DFT results

Cu₄Zr₇S₁₆ (R3m), Zr-on-Cu antisite (Zr_Cu), 3a site, fractional coordinates 0, 0, 0.29, growth limit where the defect forms most readily / r2SCAN with HSE06 band edges (remark: further charges may be stable; Its formation energy is below zero at every Fermi level, so either the crystal takes up this defect in bulk, or a competing phase that would limit it isn't listed) / energy of formation for net charge +3 with the electron chemical potential at the VBM: -3.44 eV / energy of formation for net charge +2 with the electron chemical potential at the VBM: -2.42 eV / energy of formation for net charge +1 with the electron chemical potential at the VBM: -1.36 eV / energy of formation for net charge 0 with the electron chemical potential at the VBM: -0.28 eV
SrCuAs (P63/mmc), V on Cu's site, in the growth that favours it most / r2SCAN with HSE06 band edges (remark: further charges may be stable) / energy of formation for net charge +1 with the electron chemical potential at the VBM: 1.55 eV / energy of formation for net charge 0 with the electron chemical potential at the VBM: 1.50 eV
Al₄SiO₈ (C2/m), missing Si atom (V_Si), in the growth limit that most favours this defect / r2SCAN with HSE06 band edges (remark: further charges may be stable) / energy of formation for net charge +1 with the electron chemical potential at the VBM: 6.25 eV / energy of formation for net charge 0 with the electron chemical potential at the VBM: 7.65 eV / energy of formation for net charge -1 with the electron chemical potential at the VBM: 9.62 eV / energy of formation for net charge -2 with the electron chemical potential at the VBM: 11.75 eV / energy of formation for net charge -3 with the electron chemical potential at the VBM: 14.28 eV / energy of formation for net charge -4 with the electron chemical potential at the VBM: 18.63 eV
Bi₁₀Mo₃O₂₄ (C2), N replacing O (N_O), 4c site (0.18, 0.14, 0.84), most favorable growth conditions for this defect / r2SCAN with HSE06 band edges (remark: further charges may be stable) / energy of formation for net charge +3 with the electron chemical potential at the VBM: 0.68 eV / energy of formation for net charge +2 with the electron chemical potential at the VBM: 0.95 eV / energy of formation for net charge +1 with the electron chemical potential at the VBM: 2.13 eV / energy of formation for net charge 0 with the electron chemical potential at the VBM: 3.43 eV / energy of formation for net charge -1 with the electron chemical potential at the VBM: 4.29 eV
CdAl4Sb4S (R3m), Sb on S's site, in the growth that favours it most / r2SCAN+rVV10 with HSE06 band edges / energy of formation for net charge 0 with the electron chemical potential at the VBM: 0.77 eV / energy of formation for net charge -1 with the electron chemical potential at the VBM: 0.82 eV
CuCdGaS₃ (Cm), Cu-on-Ga antisite (Cu_Ga), in the growth limit that most favours this defect / r2SCAN with HSE06 band edges (remark: further charges may be stable) / energy of formation for net charge 0 with the electron chemical potential at the VBM: 0.50 eV / energy of formation for net charge -1 with the electron chemical potential at the VBM: 0.91 eV / energy of formation for net charge -2 with the electron chemical potential at the VBM: 2.07 eV
SrMg₂Bi₂ (P3̄m1), Al replacing Mg (Al_Mg), in the growth limit that most favours this defect / r2SCAN+rVV10 with HSE06 band edges / energy of formation for net charge +1 with the electron chemical potential at the VBM: -0.15 eV / energy of formation for net charge 0 with the electron chemical potential at the VBM: 0.82 eV
chalcopyrite CuBSe₂, Be replacing B (Be_B), in the growth limit that most favours this defect / r2SCAN with HSE06 band edges / energy of formation for net charge 0 with the electron chemical potential at the VBM: 0.44 eV / energy of formation for net charge -1 with the electron chemical potential at the VBM: 0.51 eV
ordered Sn₀.₇₅Ge₀.₂₅O₂ (Immm), missing Ge atom (V_Ge), in the growth limit that most favours this defect / r2SCAN with HSE06 band edges (remark: further charges may be stable) / energy of formation for net charge -2 with the electron chemical potential at the VBM: 12.41 eV / energy of formation for net charge -3 with the electron chemical potential at the VBM: 14.40 eV / energy of formation for net charge -4 with the electron chemical potential at the VBM: 16.81 eV
Ca₄MgSi₂N₆ (Fddd), interstitial H (Hᵢ), in the growth limit that most favours this defect / r2SCAN with HSE06 band edges / energy of formation for net charge +1 with the electron chemical potential at the VBM: -0.63 eV / energy of formation for net charge -1 with the electron chemical potential at the VBM: 3.88 eV
BaLaAgSe₂S (Cmcm), Zr replacing La (Zr_La), in the growth limit that most favours this defect / r2SCAN+rVV10 with HSE06 band edges (remark: further charges may be stable) / energy of formation for net charge +1 with the electron chemical potential at the VBM: -0.43 eV / energy of formation for net charge 0 with the electron chemical potential at the VBM: 1.37 eV / energy of formation for net charge -1 with the electron chemical potential at the VBM: 4.16 eV
post-perovskite magnesium metagermanate, missing Ge atom (V_Ge), in the growth limit that most favours this defect / r2SCAN with HSE06 band edges (remark: further charges may be stable) / energy of formation for net charge 0 with the electron chemical potential at the VBM: 6.39 eV / energy of formation for net charge -1 with the electron chemical potential at the VBM: 8.34 eV / energy of formation for net charge -2 with the electron chemical potential at the VBM: 10.37 eV / energy of formation for net charge -3 with the electron chemical potential at the VBM: 11.39 eV / energy of formation for net charge -4 with the electron chemical potential at the VBM: 13.87 eV
C₁₇H₁₅CdNO₆ (C2/c), missing H atom (V_H), 8f site at (0.14, 0.41, 0.91), in equilibrium with the host's decomposition products / r2SCAN+rVV10 with HSE06 band edges / energy of formation for net charge +1 with the electron chemical potential at the VBM: 0.12 eV / energy of formation for net charge 0 with the electron chemical potential at the VBM: 1.72 eV / energy of formation for net charge -1 with the electron chemical potential at the VBM: 6.08 eV
ZnSn2O5 (Cmcm), Er on Zn's site, in the growth that favours it most / r2SCAN with HSE06 band edges / energy of formation for net charge +1 with the electron chemical potential at the VBM: -2.21 eV / energy of formation for net charge 0 with the electron chemical potential at the VBM: 0.51 eV
aragonite-type lead(II) carbonate, missing O atom (V_O), Wyckoff 8d, x = 0.09, y = 0.04, z = 0.82, optimal growth conditions for forming this defect / r2SCAN with HSE06 band edges (remark: further charges may be stable) / energy of formation for net charge +2 with the electron chemical potential at the VBM: -3.04 eV / energy of formation for net charge +1 with the electron chemical potential at the VBM: -0.37 eV / energy of formation for net charge 0 with the electron chemical potential at the VBM: 2.05 eV
HgCd₂Se₂S (Cmc2₁), Li replacing Hg (Li_Hg), in the growth limit that most favours this defect / r2SCAN+rVV10 with HSE06 band edges / energy of formation for net charge +1 with the electron chemical potential at the VBM: 1.56 eV / energy of formation for net charge 0 with the electron chemical potential at the VBM: 0.87 eV / energy of formation for net charge -1 with the electron chemical potential at the VBM: 0.91 eV
Ca₃InP₃ (Pnma), O replacing P (O_P), 4c site (0.1, 0.25, 0.89), most favorable growth conditions for this defect / r2SCAN with HSE06 band edges (remark: further charges may be stable) / energy of formation for net charge +1 with the electron chemical potential at the VBM: 1.06 eV / energy of formation for net charge 0 with the electron chemical potential at the VBM: 1.81 eV / energy of formation for net charge -1 with the electron chemical potential at the VBM: 2.39 eV
dirubidium tungstate (C2/m), missing O atom (V_O), Wyckoff position 4i (0.17, 0, 0.63), at the chemical potential limit that most favours the defect / r2SCAN with HSE06 band edges / energy of formation for net charge +2 with the electron chemical potential at the VBM: -4.94 eV / energy of formation for net charge +1 with the electron chemical potential at the VBM: -1.23 eV / energy of formation for net charge 0 with the electron chemical potential at the VBM: 1.15 eV / energy of formation for net charge -1 with the electron chemical potential at the VBM: 7.42 eV / energy of formation for net charge -2 with the electron chemical potential at the VBM: 13.55 eV / energy of formation for net charge -3 with the electron chemical potential at the VBM: 20.08 eV
germanium diphosphide (Pbam), C replacing P (C_P), Wyck. 4h, x/a = 0.05, y/b = 0.9, z/c = 0.5, allowed chemical potentials that minimize the defect's E_f / r2SCAN+rVV10 with HSE06 band edges / energy of formation for net charge +1 with the electron chemical potential at the VBM: 3.10 eV / energy of formation for net charge 0 with the electron chemical potential at the VBM: 2.44 eV / energy of formation for net charge -1 with the electron chemical potential at the VBM: 3.17 eV
Y4Ga2O9 (P21/c), O vacancy, site 4e at 0.32 0.73 0.39, in the growth that favours it most / r2SCAN with HSE06 band edges (remark: further charges may be stable) / energy of formation for net charge +2 with the electron chemical potential at the VBM: -5.63 eV / energy of formation for net charge +1 with the electron chemical potential at the VBM: -2.08 eV / energy of formation for net charge 0 with the electron chemical potential at the VBM: 0.16 eV
Pa₃Rh₃Sb₄ (I4̄3d), missing Sb atom (V_Sb), in the growth limit that most favours this defect / r2SCAN with HSE06 band edges / energy of formation for net charge +3 with the electron chemical potential at the VBM: 1.76 eV / energy of formation for net charge +2 with the electron chemical potential at the VBM: 1.54 eV / energy of formation for net charge +1 with the electron chemical potential at the VBM: 1.93 eV
orthorhombic barium indium oxide, missing Ba atom (V_Ba), in the growth limit that most favours this defect / r2SCAN with HSE06 band edges (remark: further charges may be stable) / energy of formation for net charge -1 with the electron chemical potential at the VBM: 4.59 eV / energy of formation for net charge -2 with the electron chemical potential at the VBM: 5.22 eV
elemental silicon-I, substitutional Cd impurity (Cd_Si), in the growth limit that most favours this defect / r2SCAN with HSE06 band edges (remark: further charges may be stable) / energy of formation for net charge -1 with the electron chemical potential at the VBM: 3.20 eV / energy of formation for net charge -2 with the electron chemical potential at the VBM: 4.34 eV
chalcopyrite cadmium tin diarsenide (I4̄2d), In replacing Cd (In_Cd), in the growth limit that most favours this defect / r2SCAN+rVV10 with HSE06 band edges (remark: further charges may be stable) / energy of formation for net charge +1 with the electron chemical potential at the VBM: -0.36 eV / energy of formation for net charge 0 with the electron chemical potential at the VBM: -0.10 eV